Simulation summary

[PET-MAD-S 1.6 (machine-learned potential)] V2W3N5 in P-6m2, +1.2% uniaxial deformation along [0001]: volume per atom = 9.6 Å^3/atom
[PBEsol] HfZr3O8 in P-4m2: volume per atom = 11.0 Å^3/atom